Li<sub>6</sub>Al<sub>5</sub>NbO<sub>12</sub> [R3m]
functional: r²SCAN
net magnetization: 0.0 μB/atom

MgZn<sub>2</sub>O<sub>3</sub> [Immm]
functional: r²SCAN
net magnetization: 0.0 μB/atom

Zr2NbTe7 [I4/mmm]
functional: r2SCAN+rVV10
net magnetization: 0.0 μB/atom

ordered Cd<sub>0.5</sub>Zn<sub>0.5</sub>As<sub>2</sub> [F222]
functional: r2SCAN+rVV10
net magnetization: 0.0 μB/atom